At the MACE-MPA-0 (machine-learned potential) level, LiCdPO4 (space group I-4) shows a formation energy of -2.20 eV/atom.
According to DFT-PBEsol, PtCo3Ti2Si2 (space group Pm) has a formation energy of -0.53 eV/atom.
According to DFT-PBE, TiAlN (space group P31m) has a formation energy of -0.74 eV/atom.
At the DFT-PBE level, ZnPbCl6 (space group R-3) shows a formation energy of -0.75 eV/atom.
At the revPBE level, Co2CS (space group Pmn21) (remark: doubtful: it includes the strain energy of another functional's geometry) shows a formation energy of 0.18 eV/atom.
According to PET-OMat-S (machine-learned potential), Mn3Fe3Co2 (space group P-4m2) has a formation energy of 0.03 eV/atom.
At the DFT (LDA) level, CsTlFBr (space group P4mm) shows a formation energy of -1.87 eV/atom.
At the DFT-r2SCAN level, Al3As2Sb (space group P2/m) shows a formation energy of -0.12 eV/atom.
At the DFT-PBE level, Pb4SSeTe2 (space group C2) shows a formation energy of -0.46 eV/atom.
According to DFT-PBEsol, TiSn3S8 (space group R-3m) (remark: doubtful: it includes the strain energy of another functional's geometry) has a formation energy of -0.61 eV/atom.
At the DFT-r2SCAN level, GaSc6InN8 (space group C2/m) (remark: doubtful: it includes the strain energy of another functional's geometry) shows a formation energy of -1.63 eV/atom.
At the r²SCAN+rVV10 level, 19H-silicon carbide (remark: doubtful: it includes the strain energy of another functional's geometry) shows a formation energy of -0.36 eV/atom. Experimentally, SiC (phase not stated) has a formation enthalpy of -65.3 kJ/mol (298 K).
According to PET-OMAD-S (machine-learned potential), ZrAu2 (space group I4/mmm) has a formation energy of -0.64 eV/atom.
At the DFT-r2SCAN level, Li2AsTaO6 (space group R3) (remark: doubtful: it includes the strain energy of another functional's geometry) shows a formation energy of -2.28 eV/atom.
At the DFT-r2SCAN level, cubic perovskite lanthanum titanium trioxide shows a formation energy of -3.48 eV/atom.
At the rSCAN level, Ti3CN2 (space group Cmcm) (remark: doubtful: it includes the strain energy of another functional's geometry) shows a formation energy of -1.70 eV/atom.